Simulation summary

* monoclinic CuAl in C2/m, Cl at a vacancy of Al near Al on Cu's site, replacing one 2a Cu atom, cell with β = 125°: RPBE (remark: not checked against measurements) formation energy relative to that of off-center Cl on Cu's site, at the 2a Cu site -0.30 eV